Q: What does HSE give for SrNiGe<sub>3</sub> in I4mm?
A: The density of electronic states g(E) within roughly 0.4 eV on either side of the Fermi level is 0.277 states/eV per atom.

Task: estimate the r2SCAN+D3(BJ)-ATM result for Sc<sub>2</sub>InS<sub>4</sub> in I4<sub>1</sub>/amd.
Answer: density of electronic states g(E) within roughly 0.4 eV on either side of the Fermi level 0.401 states/eV per atom

Task: estimate the r²SCAN result for a neutral P vacancy in LaVNiP2 in I-4m2 (25-atom cell).
Answer: density of electronic states g(E) within roughly 0.4 eV on either side of the Fermi level 0.536 states/eV per atom, spin polarisation near the Fermi level 22.47 %, M<sub>tot</sub> per cell 10.45 μB and max. atomic spin moment m<sub>s</sub> 2.024 μB

Q: What does GGA-PBEsol give for a neutral Tm-site vacancy in TmNi₄In in No. 216 (periodic cell with 24 atoms) (remark: doubtful)?
A: The density of electronic states g(E) within roughly 0.4 eV on either side of the Fermi level is 1.829 states/eV per atom and the M<sub>tot</sub> per cell is 5.645 μB.

Task: estimate the GGA-PBEsol result for the point defect Li<sub>Ge</sub> in A15 Nb<sub>3</sub>Ge in Pm-3n (x_Li = 6.25%) (remark: doubtful: the average over energy may be far from the value at the Fermi level itself, and can even change the other way).
Answer: density of electronic states g(E) within roughly 0.4 eV on either side of the Fermi level 1.092 states/eV per atom

Task: estimate the HISS result for the point defect Bi<sub>Re</sub> (next to 4 S and 2 Se) in MoReS<sub>3</sub>Se in Pmm2 (1 in every 4 substituted).
Answer: density of electronic states g(E) within roughly 0.4 eV on either side of the Fermi level 0.181 states/eV per atom

Q: What does PBEsol+SOC give for the point defect V<sub>Si</sub><sup>0</sup> in TiNbSi<sub>2</sub>As<sub>2</sub> in P4mm (24-atom host supercell)?
A: The density of electronic states g(E) within roughly 0.4 eV on either side of the Fermi level is 0.382 states/eV per atom.

Task: estimate the r2SCAN+SOC result for the point defect V<sub>Pt</sub><sup>0</sup> (next to 12 Pt) in Pt<sub>7</sub>Sn in Fm-3m (32-atom host supercell).
Answer: density of electronic states g(E) within roughly 0.4 eV on either side of the Fermi level 0.928 states/eV per atom

Q: What does r²SCAN give for VRuPtNi in Pmmm?
A: The density of electronic states g(E) within roughly 0.4 eV on either side of the Fermi level is 0.921 states/eV per atom.

Task: estimate the HSE result for the point defect Ge<sub>Al</sub> in NbPd<sub>2</sub>Al in P4/mmm (1 in every 8 substituted) (remark: doubtful: the average over energy may be far from the value at the Fermi level itself, and can even change the other way).
Answer: density of electronic states g(E) within roughly 0.4 eV on either side of the Fermi level 0.500 states/eV per atom

Q: What does r2SCAN+rVV10 give for MnFePt<sub>2</sub>Ni<sub>4</sub> in Pmm2?
A: The density of electronic states g(E) within roughly 0.4 eV on either side of the Fermi level is 0.496 states/eV per atom, the spin polarisation near the Fermi level is -35.02 % and the max. atomic spin moment m<sub>s</sub> is 3.909 μB.

Task: estimate the HSE result for the point defect V<sub>Ga</sub><sup>0</sup> (4-fold site) in La<sub>2</sub>Ag<sub>4</sub>ZnGa<sub>3</sub> in P-4m2 (30-atom host supercell).
Answer: density of electronic states g(E) within roughly 0.4 eV on either side of the Fermi level 0.543 states/eV per atom

Task: estimate the r²SCAN result for the point defect Ga<sub>Co</sub> (site 2 of 2) in TiCo<sub>4</sub>Al<sub>5</sub> in P4/mmm (1 in every 16 substituted).
Answer: density of electronic states g(E) within roughly 0.4 eV on either side of the Fermi level 0.534 states/eV per atom

Task: estimate the GGA-PBEsol result for the point defect V<sub>La</sub><sup>0</sup> in La<sub>3</sub>CoAl<sub>3</sub>Sn<sub>2</sub> in P31m (27-atom host supercell).
Answer: density of electronic states g(E) within roughly 0.4 eV on either side of the Fermi level 0.582 states/eV per atom

Q: What does HISS give for the point defect Sn<sub>Cr</sub> in Z-phase NbCrN (1 in every 8 substituted)?
A: The density of electronic states g(E) within roughly 0.4 eV on either side of the Fermi level is 0.226 states/eV per atom.

Q: What does GGA-PBEsol give for the point defect Zn<sub>In</sub> (site 4 of 4) in In<sub>4</sub>Au<sub>3</sub>SnBi in P3m1 (1 in every 16 substituted)?
A: The density of electronic states g(E) within roughly 0.4 eV on either side of the Fermi level is 0.367 states/eV per atom.